Computed values

magnesium oxide [Fm-3m], H_i-Ga_Mg, charge -2, C3v symmetry, local vibrational mode: the 2nd highest of 2, 2-fold degenerate by r2SCAN => isotope shift of the harmonic wavenumber (D in place of the defect's H) -460.5 cm-1, harmonic H/D wavenumber ratio (D in place of the defect's H) 1.391
bixbyite indium oxide [Ia-3], O_i-Si_In, charge -1, C1 symmetry, local vibrational mode: the 5th highest of 6 found about its light atoms, mostly of atoms other than the defect's Si and O by r2SCAN (remark: its lab check passed, but had no case like this; further local modes may be missing) => isotope shift of the harmonic wavenumber (¹⁸O in place of ¹⁶O at the defect's O) -0.8 cm-1, isotope shift of the harmonic wavenumber (¹⁸O in place of ¹⁶O at an O 2.48 Å from the defect's O) -23.5 cm-1
4H-silicon carbide [P63mc], F_i-Mg_Si, 4H polytype, charge -1, C1 but nearly Cs symmetry, local vibrational mode: the 6th highest of 6 found about its light atoms, in a phonon gap by r2SCAN (remark: its lab check passed, but had no case like this; the structure changed as it relaxed; further local modes may be missing) => isotope shift of the harmonic wavenumber (²⁶Mg in place of ²⁴Mg at the defect's Mg) -6.3 cm-1, isotope shift of the harmonic wavenumber (¹³C in place of ¹²C at a C 1.43 Å from the defect's F) -6.1 cm-1
wurtzite gallium nitride [P63mc], Be_i-B_Ga, charge +2, Cs symmetry, local vibrational mode: the 7th highest of 13, mostly of atoms other than the defect's B and Be, in a phonon gap by r2SCAN (remark: its lab check passed, but had no case like this) => isotope shift of the harmonic wavenumber (¹⁰B in place of ¹¹B at the defect's B) 0.8 cm-1
germanium-I, O_i-Si_Ge, at the measured lattice, charge 0, Cs symmetry, local vibrational mode: the 2nd highest of 4 by r2SCAN => isotope shift of the harmonic wavenumber (³⁰Si in place of ²⁸Si at the defect's Si) -8.2 cm-1, isotope shift of the harmonic wavenumber (¹⁸O in place of ¹⁶O at the defect's O) -8.4 cm-1
A-lanthanum oxide, O_i-Si_La, charge -1, at a 4-fold site of O, C1 but nearly Cs symmetry, local vibrational mode: the highest of 5, mainly a stretch of Si-O by r2SCAN (remark: its lab check passed, but had no case like this; the structure may be metastable in r2SCAN) => isotope shift of the harmonic wavenumber (¹⁸O in place of ¹⁶O at the defect's O) -30.6 cm-1, isotope shift of the harmonic wavenumber (³⁰Si in place of ²⁸Si at the defect's Si) -10.8 cm-1
bixbyite yttrium oxide, H_i-Zr_Y, charge 0, C1 symmetry, local vibrational mode: the highest of 3 by r2SCAN => isotope shift of the harmonic wavenumber (D in place of the defect's H) -331.4 cm-1, harmonic H/D wavenumber ratio (D in place of the defect's H) 1.396
2H-tungsten diselenide, P_Se-Cl_Se, 2H polytype, at the measured lattice, charge 0, C3v symmetry, local vibrational mode: the highest of 2 by r2SCAN => isotope shift of the harmonic wavenumber (³⁷Cl in place of ³⁵Cl at the defect's Cl) -0.6 cm-1